Simulation summary

## IrRhW2 [I4/mmm], (100) face, d_slab = 7.7 Å
BLYP results
WF: 4.01 eV